an adlayer of atomic C on Si-terminated NiSi2(111), 1.15 nm² cell | rev-vdW-DF2 (remark: the surface itself rearranges; lies above a mixture of thinner and denser layers in rev-vdW-DF2) | work function (3.5 per nm²): 4.86 eV | mean Bader charge per adsorbate (3.5 per nm²): -2.11 e
Cu in Fm-3m, free-standing 1.99 nm diameter [110] nanowire, 69 atoms per repeat | RPBE on rescaled r²SCAN geometries (remark: this method missed its lab check on elements' work functions) | work function: 4.37 eV
NO/CoSi₂(110), Co/Si-terminated surface, lateral cell area: 1.21 nm² | rev-vdW-DF2 | work function (0.8 per nm²): 5.07 eV | mean Bader charge per adsorbate (0.8 per nm²): -0.27 e | work function (3.3 per nm²): 5.02 eV | mean Bader charge per adsorbate (3.3 per nm²): -0.28 e | work function (4.9 per nm²): 5.07 eV | mean Bader charge per adsorbate (4.9 per nm²): -0.52 e
one Al atom on free-standing graphene with a six-atom hole (one ring), where it lands, in a periodic sheet of 66 atoms | r²SCAN+rVV10 | work function (on the atom's side): 4.34 eV
cubic CoAl (cobalt monoaluminide) in Pm3̄m, cubic, freestanding 1.4-nm-thick (110)-oriented thin film, number of atomic layers N = 7 | RPBE on rescaled PBEsol geometries (remark: this method missed its lab check on elements' work functions) | work function: 4.73 eV
Ta(110) substrate with a pseudomorphic Fe coating, 2-monolayer film | r²SCAN+rVV10 | work function: 3.97 eV | shortest distance from the first layer to substrate Ta: 2.61 Å | Bader charge per atom of the first layer: -0.25 e | magnitude of the top layer's Hirshfeld spin moment per atom: 3.16 μB | top layer's d-band centre relative to the Fermi level: -1.22 eV
Ir(100) with an adlayer of Al atoms, lateral cell area: 1.19 nm² | rev-vdW-DF2 | work function (11.8 per nm²): 4.69 eV | mean Bader charge per adsorbate (11.8 per nm²): 1.29 e | work function (13.4 per nm²): 4.72 eV | mean Bader charge per adsorbate (13.4 per nm²): 1.16 e
an adlayer of NH3 on Mo(321), 1.11 nm² cell | rev-vdW-DF2 | work function (0.9 per nm²): 3.75 eV | mean Bader charge per adsorbate (0.9 per nm²): 0.05 e | work function (3.6 per nm²): 2.58 eV | mean Bader charge per adsorbate (3.6 per nm²): -0.03 e | work function (5.4 per nm²): 2.44 eV | mean Bader charge per adsorbate (5.4 per nm²): -0.07 e